First-principles data

At the DFT-LDA level, tetragonal ordered BaPbHf1.5Zr0.5O6 (P-4m2, #115) (remark: doubtful: it includes the strain energy of another functional's geometry) shows an alloy formation enthalpy from the Fm-3m parent compounds BaPbHf2O6 and BaPbZr2O6 of 0.047 meV per atom.